{"compound": "β-Ga₂O₃ (C2/m) with substitutional Se_O at a concentration of 1.6×10²¹ cm⁻³ (2.78% of O sites)", "system": "periodic array of neutral dopants, site beside 3 Ga (1 of them tetrahedral), at the undoped r2SCAN lattice, no spin-orbit coupling", "method": "LAK on r2SCAN geometries", "remark": "not checked against measurements", "theoretical mean energy of the Se p level in the gap (above the valence band edge) [eV]": 0.73, "theoretical bottom of the Se p level in the gap (above the valence band edge) [eV]": 0.24, "theoretical top of the Se p level in the gap (above the valence band edge) [eV]": 0.89, "occupancy f of the Se-p gap level [%]": 100, "share on Se of the Se p level in the gap [%]": 35}